Q: What does r2SCAN meta-GGA give for MoV12Ge3 (Pmmm, orthorhombic)?
A: The electronic density of states at the Fermi level N(EF) is 0.95 per eV per atom.

Q: What does r2SCAN meta-GGA give for AgPd2V (P4/mmm, tetragonal)?
A: The NN V–Pd separation is 2.67 Å and the smallest silver–silver separation d_min is 2.81 Å.

Q: What does r2SCAN meta-GGA give for Au4YGe2 (Cmmm, orthorhombic)?
A: The V/N is 19 Å³/atom.

Task: estimate the r2SCAN meta-GGA result for Ir5Rh3Fe2 (C2/m, monoclinic).
Answer: NN Fe–Rh separation 2.63 Å, NN Fe–Ir separation 2.64 Å, smallest iridium–iridium separation d_min 2.67 Å and NN Rh–Ir separation 2.67 Å